According to LAK, orthorhombic Ti3B4 (Immm, #71) (remark: not checked against measurements) has a ballistic conductance per area (across the (001) plane) of 0.394 ×10¹⁵ S/m², a ballistic conductance per area (across the (100) plane) of 0.716 ×10¹⁵ S/m², a ballistic conductance per area (across the (010) plane) of 0.414 ×10¹⁵ S/m², a ballistic conductance per area (across the (110) plane) of 0.610 ×10¹⁵ S/m², a ballistic conductance per area (across the (101) plane) of 0.705 ×10¹⁵ S/m² and a ballistic conductance per area (across the (011) plane) of 0.417 ×10¹⁵ S/m².

According to ωB97M-V/SMD//B3LYP-D4, the breaking of the Ge-O bond in a cluster model of GeO2, GeCl2(OH)-OGeH3, by aqueous H2O2 along a pathway that preserves the latter's O-O bond (1 M etchant, 3 more waters treated explicitly, associative channel) (remark: this method missed its lab check; in ωB97M-V/SMD it lies below a neighboring minimum, so is no barrier from that side) has a Gibbs energy of the first transition state relative to the separated reactants (Ge-O forms and H transfer, 25 °C) of 34.4 kJ/mol and a Gibbs energy of the second transition state relative to the separated reactants (H transfer, 25 °C) of 39.8 kJ/mol.

According to HISS, O_i defect in amorphous In-Ga-Zn oxide, cation ratio In:Ga:Zn = 2:3:1 (at a site where it rests at charge 0 as a peroxide ion, with O bonded to Ga at 1.95 Å, In at 2.11 Å, and O bonded to Ga at 2.09 Å, In at 2.17 Å, In at 2.27 Å) (remark: a learned potential made the glass; not checked against measurements, and a related check on crystals missed; one site in one model) has a transition level below conduction band (0/-2) of 1.60 eV and a transition level above valence band (0/-2) of 2.10 eV.

According to r2SCAN+rVV10, the reaction [C6H17N2Si]* + Mo(PhEt)2 → [C6H17N2Si]Mo(PhEt)* + PhEt (Mo(PhEt)2 = bis(ethylbenzene)molybdenum) at a full inhibitor layer of bis(dimethylamino)dimethylsilane (bound by SiMe2(NMe2)2 → SiC6H17N2* + ½ H2; 2.0 per nm²) on Mo(110) (clean surface) (1.54 nm² of surface per supercell) (remark: an unconfirmed saddle) has a reacting Mo-N distance at the transition state of 2.94 Å, a reacting Mo-C distance at the transition state (shortest of 6) of 2.21 Å and a reacting Mo-C distance at the transition state (longest of 6) of 3.51 Å.

At the HSE06 level, an O atom (bonded to 3 Al at 1.77 to 1.80 Å; 2.7 Å from the defect's centre; 1.5 Å into the amorphous Al2O3 from the interface) at an O vacancy with added N (charge +1; 0.1 Å into the amorphous InGaZnO4 from the interface) in a stack of amorphous InGaZnO4 capped with amorphous Al2O3 (remark: one small model of the interface; includes a wider rearrangement of the stack) shows an intrinsic-atomic-orbital (IAO) charge of O (ground state) of -0.90 e.

According to PBEsol on r2SCAN geometries, one impact of a neutral 25 eV H atom on single-layer MoS2 (incident along the normal, aimed at a point 0.1 Å from the highest Mo atom, on a line that passes 1.77 Å from S at the top and 1.80 Å from S at the top, slab at 0 K, at the moment of the greatest force on the projectile) (remark: not checked against measurements; one trajectory, not a mean) has a potential energy (relative to the slab at rest and the projectile far away) of 24.42 eV.

At the r2SCAN+rVV10 level, a tetragonal PbTiO3(001) film (space group P4mm) between two short-circuited SrO-terminated SrRuO3(001) electrodes (17 cation planes thick, ending in TiO2, cubic perovskite SrRuO3 strained to fit the film, abrupt single-domain model, planes counted from the interface that the polarization points away from) (remark: not checked against measurements) shows an out-of-plane polar cation-anion offset in cation plane 1 of 0.18 Å, an out-of-plane polar cation-anion offset in cation plane 2 of 0.19 Å, an out-of-plane polar cation-anion offset in cation plane 3 of 0.17 Å, an out-of-plane polar cation-anion offset in cation plane 4 of 0.19 Å, an out-of-plane polar cation-anion offset in cation plane 5 of 0.17 Å and an out-of-plane polar cation-anion offset in cation plane 6 of 0.19 Å.

At the HSE06 on r2SCAN geometries level, an In atom (bonded to 5 O; to 6 O without the defect; 3.33 Å from the defect) at interstitial H (charge -1; as a hydroxyl; nearest metals Zn at 2.5 Å, Ga at 2.5 Å, In at 2.7 Å, In at 2.8 Å and Ga at 3.0 Å) in amorphous InGaZnO_x (In/Ga/Zn molar ratio 3/2/1) (remark: such values missed their lab check, which had only other elements; a learned potential made the glass; metals trap two of the electrons, and in HSE06 such forms are almost never as stable as charge +1) shows a quadrupole coupling C_Q of ¹¹⁵In of 353 MHz.

At the optB86b-vdW on r2SCAN geometries level, gold diffusion by exchange with a vacancy in tetragonal CuAl2 (I4/mcm, #140) (substitutional on the Al site, paired with V_Al) (remark: the same calculation in r2SCAN missed its lab check; an upper bound) shows an activation energy of diffusion at a fixed vacancy concentration of 0.23 eV.

According to HSE06 on r2SCAN geometries, a Zn atom (bonded to 3 O; to 4 O without the defect; 2.56 Å from the defect) at an O vacancy (charge 0; the missing O was bonded to 2 In and 2 Zn; nearest metals In at 1.7 Å, Zn at 2.2 Å, In at 2.4 Å, Zn at 2.6 Å and Zn at 3.3 Å) in amorphous In-Zn oxide (In:Zn = 2:1) (remark: such values missed their lab check; a learned potential made the glass) has a quadrupole coupling C_Q of ⁶⁷Zn of 54.4 MHz.

At the LAK + defect scattering theory level, B_Ta in cubic Ta (Im-3m, #229) shows a residual resistivity in the dilute limit of 6.67 μΩ cm per at.%.

According to rev-vdW-DF2, CF2 adsorbed on Cu(111) (remark: this method missed its lab check) has a formation energy (against HF(g), CH4(g) and H2(g)) of 3.19 eV.

According to ωB97X-D3(BJ), gaseous NbMe4 (name: tetramethylniobium) has a zero-point energy of 3.725 eV.

At the r2SCAN+rVV10//rev-vdW-DF2 level, an adlayer of atomic Cl on Si-terminated Mo5Si3(110) (1.01 nm² cell) (remark: not checked against measurements) shows a mean formation energy per adsorbate (1.0 per nm², against Cl2(g)) of -2.64 eV, a mean formation energy per adsorbate (2.0 per nm², against Cl2(g)) of -2.61 eV, a mean formation energy per adsorbate (3.0 per nm², against Cl2(g)) of -2.58 eV, a mean formation energy per adsorbate (5.0 per nm², against Cl2(g)) of -2.39 eV, a mean formation energy per adsorbate (6.0 per nm², against Cl2(g)) of -2.32 eV and a mean formation energy per adsorbate (7.0 per nm², against Cl2(g)) of -2.23 eV.

According to LAK on r2SCAN geometries, an O vacancy (charge +1; the missing O was bonded to 1 In, 1 Ga and 1 Zn; nearest metals Ga at 1.6 Å, In at 2.0 Å, Zn at 2.4 Å, Zn at 3.2 Å and Zn at 3.3 Å) in amorphous InGaZnO_x (In/Ga/Zn molar ratio 1/1/2) (remark: not checked against measurements; a learned potential made the glass; this form is never the stable one in HSE06) has a standard deviation of the whole ESR pattern from In, Ga and H hyperfine splittings of 97.1 mT, a standard deviation of the whole ESR pattern from In, Ga and H hyperfine splittings (without the nucleus that adds most) of 59.2 mT and a participation ratio of the spin (as a share of a cell of about 160 atoms) of 0.043.

According to LAK on r2SCAN geometries, an H atom (neighbours Ga at 1.57 Å (which has 3 O); nearest O at 2.48 and 2.65 Å) at an O vacancy holding one H (charge -1; as H on metal; the missing O was bonded to 1 In and 3 Ga; nearest metals Ga at 1.8 Å, Ga at 2.2 Å, In at 2.2 Å, Ga at 2.4 Å and Ga at 3.0 Å) in amorphous InGaZnO_x (In/Ga/Zn molar ratio 1/3/2) (remark: such values missed their lab check, which had only other elements; a learned potential made the glass; metals trap two of the electrons, and in HSE06 such forms are almost never as stable as charge +1; includes a lasting rearrangement of the glass) has a quadrupole coupling C_Q of ²H of 0.077 MHz and a field-gradient asymmetry η of 0.06.